Simulation summary

reaction Co(tmeda)Cl2* → Co(CH3N(CH3)CH2CHN(CH3)CH3)Cl2* + H* on Si-terminated CoSi2(111), tmeda: tetramethylethylenediamine | harmonic transition-state theory on r2SCAN+rVV10//rev-vdW-DF2 (remark: the same calculation in rev-vdW-DF2 missed its lab check on barriers; a bond is so stretched that an adsorbate may be little more than its pieces; the barrier may be far too high, as the path may not begin at the reactant's lowest pose; only an estimate, as no saddle converged) | log10 of the backward rate constant in s⁻¹ (300 °C, per site at unit coverages): 1.9
polar-oriented GaN with SiO2 overlayers, Ga atom (bonded to 2 N at 1.95 to 1.99 Å and 1 O at 2.22 Å; bonded to the added O; 0.6 Å into the GaN from the interface at the Ga face (0001) of GaN) at an N vacancy with added O (charge 0; spin moment 1 μB; 1.4 Å into the GaN from the interface at the Ga face (0001) of GaN) in a stack | HSE06 ΔSCF (remark: atoms' shifts narrowly missed their lab check; one small model of the interface; the mean of any spin-split line) | core-level Ga 2p binding-energy shift (relative to the same atom without the defect): -0.36 eV
titanium trialuminide (I4/mmm), I at a vacancy trap on the Ti sublattice, I next to 3 Ti and 9 Al, one Al atom moved from its own site to a site of Ti, including the vacancy's formation, I taken from I2 gas, removed Ti referred to the pure element | PBEsol on rescaled r2SCAN geometries (remark: not checked against measurements) | solution energy (without zero-point energy): 3.86 eV | solution energy (with zero-point energy from r2SCAN): 3.88 eV
bare (101) surface of anatase TiO2, Co atom (bonded to 7 C) of intact adsorbed CoCp(CO)2, coverage 0.86 per nm² | HSE06 ΔSCF on r2SCAN+rVV10 geometries (remark: not checked against measurements; less sure for a transition metal in a compound) | core-level Co 2p3/2 binding-energy shift (relative to Co bonded to 7 C in gaseous CoCp(CO)2): -0.14 eV
corundum (aluminum(III) oxide), interstitial molybdenum (Mo_i), net spin 2 μB at charge +4 and 3 μB at charge +3 | DFT-r2SCAN (remark: the same atoms are lower as another defect; an unsure charge correction; such barriers missed their lab check, and real ones can be far lower) | classical capture barrier from the configuration-coordinate curves (hole capture at charge +3): 0.03 eV | Marcus capture barrier (hole capture at charge +3): 0.03 eV
amorphous Ga-Zn-O with Ga:Zn = 2:1, O atom (bonded to 1 Ga and 2 Zn; 2.50 Å from the defect) at interstitial H (charge -1; as H on metal; nearest metals Ga at 1.7 Å, Zn at 1.8 Å, Ga at 2.2 Å, Zn at 3.0 Å and Ga at 3.1 Å) | LAK on r2SCAN geometries (remark: such values missed their lab check; a learned potential made the glass; usually not the lowest form at this charge; the sign means little, as η is near 1) | quadrupole coupling C_Q of ¹⁷O: -4.60 MHz
α-cristobalite SiO2(101) surface with 4.9 single silanol groups/nm², reaction Y-O-H* + SiH3(NiPr2) → Y-O-SiH3* + HNiPr2 (next cycle's ligand exchange; following O-H* + YCp3 → O-Y(C5H5)2* + CpH and then O-Y(C5H5)2* + H2O → O-Y(C5H5)(OH)* + CpH and then O-Y(C5H5)(OH)* + H2O → O-Y(OH)2* + CpH; the grafted Y is bonded to three O and one OH of the surface), 1.63 nm² cell | transition-state theory on rev-vdW-DF2//r2SCAN+rVV10 (remark: r2SCAN+rVV10 missed its lab check on barriers; a barrierless path may exist; a surface group had already gained or lost an atom, unlike in the equation; the reference surface relaxed to a lower form; the starting fragment isn't quite the equation's) | log10 of the rate constant of crossing the barrier in s⁻¹ (from the adsorbed state, 100 °C): 7.5 | log10 of the rate constant of crossing the barrier in s⁻¹ (from the adsorbed state, 200 °C): 8.7 | log10 of the rate constant of crossing the barrier in s⁻¹ (from the adsorbed state, 300 °C): 9.5 | log10 of the rate constant of crossing the barrier in s⁻¹ (from the adsorbed state, 400 °C): 10.0
Na2Si2O5 in the amorphous state, reaction Na-O + NH3 → Na-NH2 + H-O of one molecule with one Na-O bond, at one 2.24 Å bond picked as typical, with the attacked Na bonded to 5 O, and the leaving O to 1 Si and 3 Na at angles of 86°, 116° and 120° to the bond | transition-state theory on r2SCAN+rVV10 (remark: not checked against measurements; a learned potential made the glass; other bonds change too; may be several orders of magnitude too high; the search is unsure in glasses with a metal; the attacked bond doesn't fully break; includes a lasting rearrangement of the glass; a higher saddle may lie on the way; no tunnelling or back reaction) | log10 of the rate per bond in s⁻¹ (in equilibrium with the gas at 1 bar, 25 °C): -23.5
4H-carborundum, silicon-on-carbon antisite defect adjacent to interstitial fluorine (Si_C–F_i), on the quasi-cubic site of C, net spin 1 μB at charge +2 and 0 μB at charge +1, in a metastable form at charge +2 | HISS (remark: one charge is never the lowest (negative U); this method missed its lab check) | transition level above valence band (+2/+1): 0.29 eV | transition level below conduction band (+2/+1): 3.39 eV
AlH(CH3)Cl(ads) → AlH(CH3)(ads) + Cl(ads) on RuAl(110) with mixed Al/Ru termination | optB88-vdW//rev-vdW-DF2 (remark: the same calculation in rev-vdW-DF2 missed its lab check) | activation barrier from the adsorbed reactant: 0.11 eV | energy of the transition state relative to the gas-phase reactant: -2.71 eV
short-circuited VN(111)/wz-Al0.86Sc0.14N(0001)/VN(111) heterostructure with each electrode terminated by its V plane, 8 cation planes thick, ordered alloy with zigzag chains of the rarer cation, rock-salt VN strained to fit the film, abrupt single-domain model | PBEsol on r2SCAN+rVV10 geometries (remark: not checked against measurements) | out-of-plane electric field in the film (negative if it opposes the polarization): 4.8 MV/cm
titanium disilicide (Fddd), Ar at a vacancy trap on the Ti sublattice, Ar next to 4 Ti and 10 Si, one Si atom moved from its own site to a site of Ti | DFT-r2SCAN | shortest Ar-Ti distance: 2.62 Å | shortest Ar-Si distance: 2.83 Å | distance of Ar from the nearest ideal Si site (a vacated one): 0.09 Å